Calculated properties

[HSE06-D3(BJ)//r2SCAN+rVV10] amorphous SiO2 surface bearing 4.1 OH groups per nm², reaction O-H* + SiHCl3 → O-SiHCl2* + HCl, surface cell area 1.45 nm² (remark: r2SCAN+rVV10 missed its lab check on barriers; one patch of a glass that a learned potential made; the reference surface relaxed to a lower form; the slab has a lower form): apparent activation energy relative to the separated reactants = 0.15 eV
[optB88-vdW//r2SCAN+rVV10] bare Mo(110), reaction [C2H5O]* + Mo(CO)6 → [C2H5O]Mo(CO)5* + CO at a full inhibitor layer of ethanol (bound by EtOH → C2H5O* + ½ H2; 5.9 per nm²), 1.54 nm² cell (remark: not checked against measurements; the top may be a constrained point on the way into the layer): apparent activation energy relative to the separated reactants = 1.63 eV
[r2SCAN+rVV10] β-phase Si3N4 (0001) surface functionalized with NH2 at 6.0 groups/nm² and NH at 6.0 groups/nm², etch step (*N)ZrF3 + HF(g) → *NH + ZrF4(g) (HF breaking the last Zr-N back bond; once the site has reacted with 2 HF; Zr in place of the reacting Si atom; the site also has a dative bond to *NH2), cell area 1.50 nm² (remark: this method missed its lab check on barriers): ETS (relative to separated reactants) = 0.16 eV, reverse activation barrier with respect to the adsorbed final state = 1.83 eV, overall Ea (max. rise from any state to a later one, incl. desorption) = 2.01 eV
[HSE06-D3(BJ)//r2SCAN+rVV10] amorphous Al2O3 surface bearing 7.2 OH groups per nm², reaction O-H* + MoCp2H2 → O-MoH2(C5H5)* + CpH (MoCp2H2 = bis(cyclopentadienyl)dihydridomolybdenum) at a full inhibitor layer of aniline (bound by aniline + OH* → C6H6N* + H2O; 4.5 per nm²), less one molecule per cell,, surface cell area 1.11 nm² (remark: not checked against measurements; from a constrained structure, not a true saddle; one patch of a glass that a learned potential made; the slab has a lower form): apparent activation energy relative to the separated reactants = 5.63 eV, energy barrier with respect to the adsorbed state = 6.39 eV, change in transition-state energy on inhibition, inhibited minus uninhibited, most favourable site on each surface = 4.98 eV
[optB88-vdW//r2SCAN+rVV10] bare TiN(100), reaction Ru(PhEt)(Et-chd) → Ru(PhEt)* + Et-chd* (Ru(PhEt)(Et-chd) = (1-ethyl-1,4-cyclohexadiene)(ethylbenzene)ruthenium), 1.16 nm² cell (remark: r2SCAN+rVV10 missed its lab check on barriers; a lower path may exist; crowded by its periodic images; other bonds change too; the saddle may be that of another motion): apparent activation energy relative to the separated reactants = -0.02 eV
[optB88-vdW//r2SCAN+rVV10] bare Cu(111), reaction Hf(NMe2)4 → C8H23HfN4* + H* (by C-H scission; Hf(NMe2)4 = tetrakis(dimethylamido)hafnium) at a full inhibitor layer of pivalic acid (bound by tBuCOOH → C5H9O2* + ½ H2; 3.4 per nm²), less one molecule per cell,, 1.48 nm² cell (remark: not checked against measurements; the inhibitors move aside, over an unknown barrier): apparent activation energy relative to the separated reactants = -0.30 eV, energy barrier with respect to the adsorbed state = 1.02 eV
[r2SCAN+rVV10] bare Ru(0001), reaction Hf(OtBu)4 → Hf(OtBu)3* + OtBu* (Hf(OtBu)4 = tetrakis(tert-butoxo)hafnium) at a full inhibitor layer of acetic acid (bound by AcOH → C2H3O2* + ½ H2; 7.6 per nm²), less one molecule per cell,, 1.57 nm² cell (remark: not checked against measurements; from a constrained structure, not a true saddle): apparent activation energy relative to the separated reactants = 2.64 eV, energy barrier with respect to the adsorbed state = 3.40 eV, change in transition-state energy on inhibition, inhibited minus uninhibited, most favourable site on each surface = 5.08 eV
[optB88-vdW//r2SCAN+rVV10] bare W(110), reaction Ru(tmm)(CO)3 → Ru(tmm)(CO)2* + CO* (Ru(tmm)(CO)3 = tricarbonyl(trimethylenemethane)ruthenium), 1.13 nm² cell (remark: r2SCAN+rVV10 missed its lab check on barriers): apparent activation energy relative to the separated reactants = -4.55 eV
[PBE0-D3(BJ) on r2SCAN+rVV10 geometries] carbon-doped oxide (SiCOH) with two CH3 for every three Si (amorphous Si27C18O45H54 model), reaction Si-O + H2O → Si-OH + H-O of one molecule with one Si-O bond, attack on Si bonded to 3 O and 1 C, cleaving one typical 1.63 Å bond to O that bridges 2 Si at 145° (remark: barely checked against measurements; the glass is a bond-switching model; probably about 0.2 eV too low, to judge by coupled cluster on molecules): energy of the transition state with respect to the separated reactants (free molecule and glass) = 1.47 eV, ΔE‡ relative to the molecule's lowest minimum beside the bond = 1.87 eV
[rev-vdW-DF2//r2SCAN+rVV10] unpassivated, adsorbate-free Si(001) surface, 2×1, reaction SiH2(g) → SiH2* (addition to dangling bonds; the Si atom bridges the two sites) at neighbouring atoms of two dimers in one row (bare Si and bare Si), 2.36 nm² supercell (remark: r2SCAN+rVV10 missed its lab check on barriers; a lower path may exist; a state with two lone dangling bonds may have a lower, spin-polarized form; a structure isn't fully relaxed): TS energy vs. separated reactants = -2.29 eV
[r2SCAN+rVV10] hydrogenated amorphous silicon carbonitride (SiCN:H) with 39% H (modelled as Si36N22C28H54), reaction Si-CH3 + HBr → Si-Br + CH4 of one molecule with one Si-CH3 bond, at one 1.88 Å bond picked for a low transition state, with the attacked Si bonded to 1 N and 3 C, and the leaving C to 3 H and 1 Si at angles of 106°, 112° and 116° to the bond (remark: barely checked against measurements; the glass is a bond-switching model; probably about 0.2 eV too low, to judge by coupled cluster on molecules): energy of the transition state with respect to the separated reactants (free molecule and glass) = 0.62 eV, ΔE‡ relative to the molecule's lowest minimum beside the bond = 0.54 eV